Calculated properties

Rb2TeO2F4 (I4/m), -1.5% uniaxial strain along [100] by evGW@r2SCAN => threshold energy for strong absorption (10 per micrometer) 9.418 eV, reflectance R at λ = 589 nm 2.892 %, n(589 nm) 1.410, imaginary refractive index (589 nm) 0.000, n(193 nm) 1.469, imaginary refractive index (193 nm) 0.000